Computed values

compound, space group, case, functional, remark, result
rhombohedral barium titanium oxide, R3m, "ε_biax = +4.5% in the (0001) plane, all other strains zero", rigid-ion Morse (force field), doubtful, energy relative to the unstrained structure 58.80 meV per atom; mean in-plane stress σ_∥ (positive = tensile) 14.68 GPa
Ta2W, Fmmm, -0.75% uniaxial strain along [100], PET-OMAD-S (machine-learned potential), -, energy relative to the unstrained structure 0.399 meV per atom; uniaxial stress (tension positive) -1.028 GPa
Lu4AlNbO10, Cc, +1.5% isotropic strain within the (001) plane, MACE-MPA-0 (machine-learned potential), -, energy relative to the unstrained structure 3.415 meV per atom; mean in-plane stress σ_∥ (positive = tensile) 2.467 GPa
chalcopyrite AgGaS2, I-42d, +1% biaxial strain in the (001) plane, PET-OMAD-S (machine-learned potential), -, energy relative to the unstrained structure 0.940 meV per atom; mean in-plane stress σ_∥ (positive = tensile) 0.671 GPa
ScBi2AlO6, R3, "ε_biax = +3% in the (0001) plane, all other strains zero", PBEsol, -, energy relative to the unstrained structure 23.14 meV per atom; mean in-plane stress σ_∥ (positive = tensile) 9.711 GPa
NbVO5, Pmn21, -1% strain applied along the [010] axis, PET-OMat-S (machine-learned potential), -, energy relative to the unstrained structure 0.360 meV per atom; uniaxial stress (tension positive) -0.877 GPa
Cd3Se3O10, P21, -1.5% isotropic strain within the (010) plane, PET-MAD-S 1.6 (machine-learned potential), -, energy relative to the unstrained structure 1.880 meV per atom; mean in-plane stress σ_∥ (positive = tensile) -1.431 GPa
NaLaHf2O6, I-42m, -1% isotropic strain within the (110) plane, r2SCAN, doubtful, energy relative to the unstrained structure 3.506 meV per atom
Pb3Zr2TiO9, Cm, "+2.25% uniaxial deformation along [001], cell otherwise fixed", CHGNet 0.3.0+D3(BJ) (machine-learned potential), -, energy relative to the unstrained structure 3.924 meV per atom; uniaxial stress (tension positive) 3.843 GPa
Cs2Au2I3Cl3, Fmm2, -3.6% uniaxial strain along [001], PBE, doubtful, energy relative to the unstrained structure 2.661 meV per atom
CdHg2ZnS4, Cm, +1.5% shear deformation between [010] and [100], Stillinger-Weber (force field), -, energy relative to the unstrained structure 0.359 meV per atom; σ_shear 0.336 GPa
MgZn3O4, Amm2, +1.5% strain applied along the [001] axis, PBE, -, energy relative to the unstrained structure 0.946 meV per atom; uniaxial stress (tension positive) 1.714 GPa
Ga4PAsSb2, Pm, -2.4% strain applied along the [100] axis, PBE, -, energy relative to the unstrained structure 3.035 meV per atom; uniaxial stress (tension positive) -1.490 GPa
InSbNi2O6, R3, -2% isotropic strain within the (0001) plane, PET-OMat-S+D3(BJ) (machine-learned potential), -, energy relative to the unstrained structure 8.722 meV per atom; mean in-plane stress σ_∥ (positive = tensile) -6.389 GPa
rocksalt zirconium monocarbide, -, +2.4% isotropic strain within the (110) plane, PET-MAD-S 1.6 (machine-learned potential), -, energy relative to the unstrained structure 21.27 meV per atom; mean in-plane stress σ_∥ (positive = tensile) 10.61 GPa
InAlO3, Cm, +0.8% isotropic strain within the (010) plane, PET-OMAD-S (machine-learned potential), -, energy relative to the unstrained structure 1.443 meV per atom; mean in-plane stress σ_∥ (positive = tensile) 2.557 GPa